DFT (PBEsol) run on ordered Mg0.25Hg0.5Zn0.25Se0.25Te0.75 (Cm, No. 8) finished: isotropic aggregate VS = 1.534 km/s, Debye temperature from elastic constants = 163.7 K
DFT (PBEsol) run on Cu6SnWSe4S4 (Imm2, No. 44) finished: isotropic aggregate VS = 2.016 km/s, Debye temperature from elastic constants = 245.8 K
HSEsol run on Pb3WO6 (C2/m, No. 12) finished: isotropic aggregate VS = 1.704 km/s, Debye temperature from elastic constants = 230.7 K
hybrid DFT (HSE06) run on Ti2FeB6 (R-3m, No. 166) finished: isotropic aggregate VS = 6.916 km/s, Debye temperature from elastic constants = 1112 K